DFT results

| crystal | symmetry | case | functional | remark | result | experiment |
|---|---|---|---|---|---|---|
| Ag2AuVSe4 | #111 | - | DFT-PBEsol | doubtful: two programs disagree under PBEsol | volume 27 Å³ per atom | - |
| MgZn7O8 | #8 | neutral missing Zn atom (site 5 of 7), relative to the pure elements, supercell of 32 atoms | DFT (r2SCAN) | - | defect formation energy 6.1 eV | - |
| Sn2S3 | - | nanosheet | hybrid DFT (HSE06) | - | ionization potential 6.2 eV | - |
| La3ScH4I8 | #44 | - | HSE06+D3 | - | mean distance from Sc to its 3 nearest neighbours 2.260 Å | - |
| ScPdIn2 | #12 | (110) facet, 9.0 Å thick | DFT (r2SCAN) | - | mean distance to the nearest neighbour 2.818 Å; distance between the film's outermost nuclei 7.417 Å; shortest distance between two atoms 2.656 Å | - |
| Cr | Pm-3n | Ti substituting for Cr (14-fold site), 1 in 32 | r2SCAN+rVV10 | - | substitution energy 0.3 eV | - |
| InCu3Ga4O8 | #25 | neutral antisite In on the Ga sublattice (site 1 of 2), 32 atoms per supercell | DFT (LDA) | - | calculated gap between filled and empty levels 0.000 eV | - |
| TaRe3S4Te4 | R3m | Sb substituting for Ta, 1 in 4 | DFT (r2SCAN) | - | lattice constant a 7.109 Å; lattice constant c 18.84 Å; mean distance from the doped site to its 3 nearest neighbours 2.662 Å; change in volume per atom 2.517 % | - |
| Cu2HgGeSSe3 | #8 | (010) facet, 16.1 Å thick | PET-MAD-S 1.6 (machine-learned potential) | - | surface energy 0.5 J/m² | - |
| Sr2PtAuAl12 | #139 | - | DFT (LDA) | - | energy of formation -0.5 eV per atom | - |
| SmN | #225 | - | DFT-PBEsol | - | lattice constant a 4.958 Å; density 8.956 g/cm³; mean distance to the nearest neighbour 2.479 Å; mean distance from Sm to its 6 nearest neighbours 2.479 Å | a = 5.04 Å, density 8.5 g/cm³ (cubic, theoretical density) |
| CoAg | #164 | (10-10) facet, 9.3 Å thick | EAM (force field) | - | surface energy 1.0 J/m² | - |
| SrPd2ZnAl | #119 | (100) facet, 4.2 Å thick | hybrid DFT (HSE06) | - | work function 3.4 eV | - |
| NbRu3Ge2 | #123 | - | rev-vdW-DF2 | - | density of states within about 0.2 eV of the Fermi level 0.570 states/eV per atom | - |
| Mg3SnSSe3 | #8 | - | hybrid DFT (HSE06) | - | onset of strong absorption (10 per μm) 2.707 eV; reflectance at 589 nm 27.29 %; refractive index at 589 nm 3.188; extinction coefficient at 589 nm 0.000; refractive index at 193 nm 1.821; extinction coefficient at 193 nm 1.995 | - |
| MgZnSe2 | #8 | - | MS1 | - | hole mass (harmonic mean over directions) 0.427 m_e | - |